Computed values

| Compound | Space group | Case | Theory | Core-electron binding energy (CEBE) measured from the Fermi level [eV] | Core-level binding energy shift [eV] | ΔBE (initial-state contribution) [eV] | Screening contribution to ΔE<sub>B</sub> [eV] |
|---|---|---|---|---|---|---|---|
| 2H-NbSe2 | P63/mmc | Nb 3d core level, reference: niobium, in space group 229 | r2SCAN | 203.46 | 1.16 | 1.34 | -0.18 |